Simulation summary

PET-OMAD-S (machine-learned potential) predicts that a (1 0 0) slab of BaCaCdPAs [Cmc2<sub>1</sub>, No. 36] (8.7 Å film) has a surface energy of 0.8 J/m². MACE-MPA-0 (machine-learned potential) gives a Bi<sub>Ti</sub> center (3-fold site) in ordered TiMoS<sub>3.5</sub>Te<sub>0.5</sub> [P3m1, No. 156] (1 in 8) (remark: doubtful: it includes the strain energy of another functional's geometry) a substitution energy of 3.6 eV.